DD-r²SCAN run on α-quartz silica in P3_221, Si(i) defect, net magnetization 0 μB (q = +2), 1 μB (q = +1), metastable geometry for q = +2 (remark: such values missed their lab check) finished: relaxation energy (charge +2, from the geometry of charge +1) = 2.64 eV, relaxation energy (charge +1, from the geometry of charge +2) = 2.68 eV
r2SCAN meta-GGA run on monoclinic zirconia in P2_1/c, Ru(Zr) defect, net magnetization 1 μB (q = -3), 0 μB (q = -4), metastable geometry for q = -4 (remark: one charge is never the lowest (negative U); it has rearranged away from the named sites; such values missed their lab check) finished: relaxation energy (charge -3, from the geometry of charge -4) = 0.90 eV, Huang Rhys factor (charge -3, from the geometry of charge -4) = 38, effective phonon energy (charge -3, along the -3/-4 configuration coordinate) = 18 meV, relaxation energy (charge -4, from the geometry of charge -3) = 0.86 eV, Huang Rhys factor (charge -4, from the geometry of charge -3) = 30, effective phonon energy (charge -4, along the -3/-4 configuration coordinate) = 22 meV
r2SCAN meta-GGA run on wurtzite GaN in P63mc, As on Ga's site, net spin 1 μB at charge +1 and 0 μB at charge 0 (remark: one charge is never the lowest (negative U); such values missed their lab check) finished: relaxation energy (charge +1, from the geometry of charge 0) = 1.24 eV
r2SCAN meta-GGA run on Si (silicon), Vac(Si)-S(Si) complex, spin state with total moment 1 μB for defect charge +1 and 0 μB for defect charge 0 (remark: the spin is unsure; a lower electronic state was found; such values missed their lab check) finished: relaxation energy (charge +1, from the geometry of charge 0) = 0.23 eV, Huang Rhys factor (charge +1, from the geometry of charge 0) = 15, effective phonon energy (charge +1, along the +1/0 configuration coordinate) = 16 meV, relaxation energy (charge 0, from the geometry of charge +1) = 0.23 eV, Huang Rhys factor (charge 0, from the geometry of charge +1) = 15, effective phonon energy (charge 0, along the +1/0 configuration coordinate) = 15 meV